DFT results

Si(100)-(2×1), with one NH2 and one H on each dimer, and every NH2 on the same side of the row, surface N atom (bonded to 2 H, and to C of the adsorbate; donating an H bond to N; 0.9 Å above the adsorbate-free surface's top heavy atom) beside reacted CO (turned into CH2NO (with NH2 from the slab, on Si)), coverage 0.85 per nm²; HSE06 ΔSCF on r2SCAN+rVV10 geometries (remark: other products may be lower); N 1s binding energy (referenced to the vacuum level of the adsorbate-free surface, calibrated to one measured line): 403.56 eV
antiparallel PtSe<sub>2</sub> homobilayer switching from AbC AcB to AbC BaC stacking by interlayer sliding, under a vertical pressure of 4 GPa, sites lettered from the bottom, anions in capitals; r2SCAN+rVV10 (remark: not checked against measurements); shear domain-wall energy per unit length in the FK model: 1.373 eV/nm; tensile domain-wall energy per unit length in the FK model: 2.288 eV/nm; width of a tensile domain wall in the Frenkel–Kontorova model: 3.34 nm
Al-doped anatase TiO<sub>2</sub> with 2 Al substituting for Ti and 1 oxygen vacancy per 8 formula units, lowest arrangement found, (001) film at -2% biaxial strain, space group P1, the ideal anatase cell's axes a ≤ b; PBEsol on r2SCAN+rVV10 geometries (remark: this method missed its lab check; the anatase cell is partly reconstructed; functionals give different forms of the anatase cell); high-frequency dielectric constant along a: 6.00; relative permittivity at optical frequencies for E ∥ b: 6.06; c-axis electronic dielectric constant: 5.86
monoclinic zirconium dioxide (space group P2<sub>1</sub>/c, monoclinic), rhenium atom occupying a zirconium lattice site (Re<sub>Zr</sub>), net spin 1 μB at charge -4 and 0 μB at charge -5; DD-r2SCAN (remark: one charge is never the lowest (negative U); such values missed their lab check); Franck-Condon photoionization energy for electron release from charge -5: 1.50 eV
pristine CoSi<sub>2</sub>(111) terminated by a complete Si–Co–Si triple layer, F atom (bonded to Si of the surface) of reacted CF (split into C (on Si) and F (on Si)), coverage 0.91 per nm²; r2SCAN ΔSCF on r2SCAN+rVV10 geometries (remark: not checked against measurements; other products may be lower); F 1s binding energy shift relative to F bonded to H in gas-phase HF (work function of the adsorbate-free surface added): -4.11 eV; F 1s BE shift, initial-state part (adsorbate-free surface WF added, reference: F bonded to H in gas-phase HF): 0.34 eV; electronic relaxation part of the work-function-corrected fluorine 1s XPS shift vs. F attached to H in HF vapour (Φ of the adsorbate-free surface added): -4.45 eV
N<sub>2</sub>H<sub>4</sub> on θ-TaN(0001) with a full NH layer in place of the next N layer, coverage 1.12 per nm², intact; r2SCAN+rVV10 (remark: an idealized termination); min. d(H···N), H-bond with surface N-H as the donor: 2.17 angstrom; largest Δr(N–H) upon adsorption: 0.006 angstrom; largest adsorption-induced change in N-N bond length: 0.000 angstrom
CH<sub>2</sub>CC on Al/Ni-terminated NiAl(110); optB88-vdW//rev-vdW-DF2 (remark: the same calculation in rev-vdW-DF2 missed its lab check); formation energy referenced to gas-phase CH<sub>4</sub> and H<sub>2</sub>: 4.35 eV
O-covered Cu(111) at a coverage of 13.7 O atoms/nm², starting from the clean surface, 0.66 nm² cell; r2SCAN+rVV10 (remark: a rebuilt layer, which a real surface needn't reach); mean Bader charge of lifted surface Cu bonded to 2 O from the added atoms, before modification: -0.03 e; mean net Bader charge after modification, lifted surface Cu atoms bonded to 2 added O atoms: 0.65 e; average length of the intact Cu–Cu back bonds before surface modification, for a lifted surface Cu that binds 2 added O: 2.518 angstrom; Cu–Cu distance following modification, averaged over the intact back bonds of a lifted surface Cu carrying 2 added O: 2.701 angstrom
magnesium oxide (MgO), scandium atom occupying a magnesium lattice site (Sc<sub>Mg</sub>), charge +1, no free-carrier scattering; PBEsol (partly with r2SCAN force constants) + T-matrix and Boltzmann transport (remark: the same calculation in r2SCAN missed its lab check on dopants that give free carriers; the defect's scattering is probably a little low); defect concentration for a 10% reduction in lattice thermal conductivity at room temperature: 9.2e+19 per cm³
aqueous GeH(GeH3)2-H, before any attack on the bond shown by the dash; ωB97M-V/SMD//B3LYP-D4; WBI(Ge–H_leaving): 0.97; IAO partial charge of the central Ge: 0.15 e; leaving-hydrogen IAO charge: -0.08 e; highest occupied MO energy: -9.348 eV; lowest unoccupied molecular orbital (LUMO) energy (state may be diffuse): 1.337 eV
oxygen vacancy near the a-ZrO<sub>2</sub>/a-SiO<sub>2</sub> interface, 2.0 Å into the amorphous ZrO2 from interface 1, total charge +1, reaction: H in the O vacancy → the vacancy + H on a nearby anion; HSE (remark: one path at one site in one model; not checked against measurements); forward activation energy: 2.77 eV
two-atom system of uncharged In and Pb in free space, lowest electronic state found, relative to the separate atoms; scalar-relativistic r2SCAN (remark: not checked against measurements); two-body interaction energy at 0.4 Å separation: 8751.3 eV; two-body interaction energy at 0.45 Å separation: 6132.2 eV; two-body interaction energy at 0.5 Å separation: 4450.3 eV; two-body interaction energy at 0.6 Å separation: 2510.8 eV; two-body interaction energy at 0.7 Å separation: 1458.8 eV; two-body interaction energy at 0.8 Å separation: 873.9 eV
gaseous C2F3Cl, name: chlorotrifluoroethylene; binary-encounter-Bethe (BEB) theory on Hartree-Fock orbitals with an ωB97M-V threshold (remark: not checked against measurements); energy of the electron-impact ionisation cross-section maximum: 100 eV
amorphous HfO2 with 6.7 OH per nm², reaction O-H* + HfCp2Cl2 → O-Hf(C5H5)2Cl* + HCl (HfCp2Cl2 = dichlorobis(cyclopentadienyl)hafnium), 1.19 nm² cell, gas at 10 Pa; transition-state theory on optB88-vdW//r2SCAN+rVV10 (remark: not checked against measurements; one patch of a glass that a learned potential made); Arrhenius activation energy for desorption of the gaseous product at 250 °C: 0.46 eV; log10 of the rate coefficient for desorption of the gaseous product in s⁻¹ at 250 °C: 10.7
Rh vacancy on Rh-terminated Pnma Rh2Si(100), ideal cut, lowest-energy termination; GGA-PBEsol (remark: the same calculation in r2SCAN missed its lab check on pure metals' adatoms; a lower path may exist; a lower form of the defect may exist); migration energy E<sub>m</sub> for motion across [010]: 2.42 eV; activation energy for diffusion perpendicular to [010] (formation + migration), stoichiometric crystal at 300 °C: 2.66 eV
the gas-phase reaction CH3CH2CH2CH2CH3 → CH3CH2CH2CHCH2 + H2; r2SCAN+rVV10//PBE0-D3(BJ) (remark: not checked against measurements); reaction enthalpy Δ<sub>r</sub>H at T = 298 K: 133.4 kJ/mol
anatase TiO2 with 6 Sn for Ti in 8 formula units, one quasi-random cell, stress-free, space group C2/m, the ideal anatase cell's axes a ≤ b; PBEsol on r2SCAN+rVV10 geometries (remark: this method missed its lab check); high-frequency dielectric constant along a: 4.60; relative permittivity at optical frequencies for E ∥ b: 4.54; c-axis electronic dielectric constant: 4.61
Mo/Mo via interface, bcc (110) on both sides, with 3.6 F atoms/nm² at the interface, listed from the bottom up, close-packed rows parallel; LAK + Landauer transport (remark: the same calculation in r2SCAN missed its lab check on sharp joins of pure metals; an idealized interface); specific resistance: 0.409 fΩ m²; average electron reflection coefficient: 31.4 %; G/A (Landauer): 0.7665 ×10¹⁵ S/m²
aluminum nitride (AlN), titanium–lithium complex (Ti<sub>Al</sub>–Li<sub>Al</sub>), in its lowest form at each charge; DD-r2SCAN (remark: not checked against measurements); lowest eigenvalue of the elastic dipole tensor in charge state 0 (positive for lattice expansion): 3.0 eV; P<sub>2</sub> (q = 0), elastic dipole tensor eigenvalue with P<sub>1</sub> ≤ P<sub>2</sub> ≤ P<sub>3</sub> (positive for expansion): 11.3 eV; maximum eigenvalue of the elastic dipole tensor P<sub>ij</sub> for q = 0 (positive = expansive): 11.4 eV
the intermediate in the aqueous cleavage of the Si-N bond of Si(NHSiH3)3-NH2 (a cluster model of silicon nitride) by HCl, 3 further explicit waters, etchant at 1 mol/L, its parts already together, associative path; at this point: adduct; B3LYP-D4/C-PCM; Si–N distance to the leaving group: 1.945 angstrom; length of the new Si-Cl bond: 2.421 angstrom; new bond–leaving group bond angle: 179 deg
amorphous In-Ga-Zn oxide (In:Ga:Zn = 4:1:1), O atom (neighbours Ga at 1.89 Å (which has 4 O), Zn at 2.08 Å (4 O), In at 2.14 Å (6 O), In at 2.40 Å (6 O)), defect-free, quenched sample 3, 1 eV broadening, energy scale calibrated to ZnO's measured peak; r2SCAN with half a core hole (remark: such values missed their lab check; a learned potential made the glass); O K-edge absorption onset at a cross section of 0.25 Mb: 532.30 eV; center of mass of the O K-edge XAS spectrum between 528 and 548 eV: 538.37 eV; X-ray absorption peak energy E<sub>p</sub> (O K edge, 1st of 2 peaks): 534.5 eV; energy of the 2nd of 2 maxima in the oxygen K-edge X-ray absorption spectrum: 540.4 eV
the gas-phase ion-pair formation e⁻ + Co(CO)(NO)(N2) → Co(CO)(NO)⁻ + N2⁺ + e⁻; r2SCAN-D4//ωB97X-D3(BJ) (remark: not checked against measurements); thermodynamic threshold energy at 0 K: 14.99 eV
wurtzite AlN with 8.33% Li and 16.7% Hf on the cation sublattice, stress-free, one quasi-random Al36Hf8Li4N48 cell; HSE (remark: this method missed its lab check); calculated band gap (counting any defect levels): 2.78 eV
zirconium (Zr) (space group P6<sub>3</sub>/mmc, hexagonal), γ-line for a rigid shift of 1/3[2-1-10] on the (0001) plane; LDA on r2SCAN geometries (remark: not checked against measurements; the true top may lie between two points); unstable stacking fault energy γ<sub>usf</sub> with in-plane relaxation also allowed: 211 mJ/m²